Computed values

BaMn(CO3)2 (#148), start: r²SCAN by G0W0 from r2SCAN => QP gap Eg from r2SCAN-based G0W0 6.08 eV, spin-conserving Eg^dir (G0W0/r²SCAN) 6.08 eV, CBM spin splitting (G0W0, r²SCAN starting point) 0.00 eV, quasiparticle spin splitting of the VB edge in r²SCAN-based G_0W_0 0.00 eV
Mg13TlPb5 (#123) by r2SCAN => net magnetic moment μ 0.00 Bohr magnetons per atom
AgVCl4 (#74) by r2SCAN+rVV10 => ρ_calc 3.39 g cm⁻³, decomposition energy (negative if stable) 43 meV atom⁻¹, cohesion energy 3.53 eV per atom
Li2Co3FeO8 (#166) by r2SCAN => ΔEf -1.59 eV per atom
LiBO2 (#29) by r2SCAN => net magnetic moment μ 0.00 Bohr magnetons per atom
TlLaS2 (#166) by HSE06 => calculated Eg^dir 3.20 eV
CaMnInO4 (#4) by r2SCAN+U+rVV10 => largest local moment 3.30 Bohr magnetons, μ0M 0.00 T, E(lowest non-FM order) − E(FM) -10 meV per magnetic atom
MgZr2Cu3 (#164) by PBE => decomposition energy (negative if stable) 39 meV atom⁻¹
Os2NbGa (#225) by r2SCAN => volume per atom 14.9 A^3/atom
ordered MgTe0.25Se0.75 (#121) by r2SCAN+rVV10 => ΔEf -1.33 eV per atom
Zr2Rh (#227) by r2SCAN => ρ_calc 7.85 g cm⁻³, decomposition energy (negative if stable) 21 meV atom⁻¹, cohesion energy 6.18 eV per atom, electronic density of states at the Fermi level N(EF) 1.04 per eV per atom
Eu(SCN)2 (#15) by r2SCAN => largest local moment 6.77 Bohr magnetons, μ0M 0.63 T, E(lowest non-FM order) − E(FM) 2 meV per magnetic atom